## σ-Ta2Al (#136), -2.4% biaxial strain in the (001) plane
r²SCAN results
lattice strain perpendicular to the (001) planes: 1.657 %

## Pb3Nb2O8 (#166)
GGA-PBEsol results
electron band mass: 1.45 m0

## Mo3Ru3Ga2 (#160)
HSE06 results
formation energy per atom: -0.24 eV per atom

## Cd2Sn2STe3 (P4mm), on the lattice of Pb2Sn2STe3
LAK results
reflectance at 589 nm: 42.00 %
refractive index at 589 nm: 3.430
refractive index at 193 nm: 1.160
193 nm extinction coefficient: 1.583

## Mg6S3SeTe2 (Cm)
LDA results
electron band mass: 0.22 m0

## Ga4AlP5 (I-4m2), at 4.5 GPa
DD-r2SCANH results
E_onset (α = 10 μm⁻¹): 3.820 eV
reflectance at 589 nm: 25.88 %
refractive index at 589 nm: 3.071
589 nm extinction coefficient: 0.000
193 nm extinction coefficient: 3.108

## Sc2Bi2Sb2Te9 (#8), at 2 GPa
r2SCAN+D3(BJ) results
maximum first-shell Sc–neighbour separation r_max: 2.990 Å
(V − V_0)/V_0: -5.567 %

## GaAl4BP6 (P3m1)
PET-OMAD-S (machine-learned potential) results
remark: without LO-TO splitting
ω_max(Γ): 710 cm^-1

## La4PdPt3Si4 (#9)
r²SCAN results
near-Fermi-level density of states (DOS, window half-width ≈ 0.4 eV): 0.601 states/eV per atom
energy relative to the C2 ordering: 0.166 meV atom⁻¹

## WCoPt6 (#69)
PET-OMat-S (machine-learned potential) results
B_0: 246 GPa

## RuCo3GeSi3 (#146), -3% biaxial strain in the (0001) plane
LDA results
near-Fermi-level density of states (DOS, window half-width ≈ 0.2 eV): 0.705 states/eV per atom
maximum spin magnetic moment on a single atom: 0.004 μ_B

## SnGe2Br6 (#12)
rSCAN results
E_onset (α = 10 μm⁻¹): 3.268 eV
reflectance at 589 nm: 20.78 %
refractive index at 589 nm: 2.676
589 nm extinction coefficient: 0.000
refractive index at 193 nm: 1.270
193 nm extinction coefficient: 2.284

## Nb2Ag (I4/mmm)
r2SCAN+rVV10 results
near-Fermi-level density of states (DOS, window half-width ≈ 0.2 eV): 0.645 states/eV per atom
average Fermi velocity: 5.590 10⁵ m/s

## KHBr2 (#140)
rSCAN results
formation energy per atom: -1.24 eV per atom

## KSrHfNbO6 (#216)
SCAN results
computed band gap: 2.92 eV

## Sc3Sn (Pm-3m)
HSEsol results
B_0: 74 GPa

## Co3Au3Ag2 (Pm), on the lattice of Co3Au3In2
GGA-PBEsol results
net magnetization: 0.00 μB per atom

## MgCu2F12 (#115), at 2 GPa
r2SCAN+D3(BJ) results
a-axis length: 5.520 Å
c-axis length: 5.923 Å
density: 3.490 g cm⁻³
mean nearest-neighbour distance: 1.802 Å
minimum distance from Cu to its nearest neighbors: 1.735 Å
maximum first-shell Cu–neighbour separation r_max: 1.785 Å

## YPdAl5 (P4/mmm)
LDA (VWN) results
near-Fermi-level density of states (DOS, window half-width ≈ 0.2 eV): 0.321 states/eV per atom

## BaCoO2 (Cmme), +1.5% biaxial strain in the (010) plane
TM results
net magnetization: 0.00 μB per atom

## TiMoAlC (#164)
PET-OMat-S (machine-learned potential) results
min. optical phonon freq. at Γ (imag. as negative): 88.14 cm^-1

## molybdenum iron boride (#127), +2.4% biaxial strain in the (110) plane, other dimensions held
SevenNet-l3i5 (machine-learned potential) results
strain energy per atom: 25.73 meV atom⁻¹
average in-plane stress (σ_xx + σ_yy)/2 (tensile > 0): 15.28 GPa

## C5H10N10O2 (#2), at 1 GPa
rVV10 results
remark: doubtful
electron band mass: 5.56 m0

## Cs2Li4UO6 (#164)
GGA-PBEsol results
atomic volume: 14.5 Å3/atom